ωB97X-D3(BJ) predicts that gaseous ScCp2H⁻ (doublet, anion of: bis(cyclopentadienyl)hydridoscandium) has an unpaired spin population on the terminal H of the central Sc from Hirshfeld analysis of 0.00.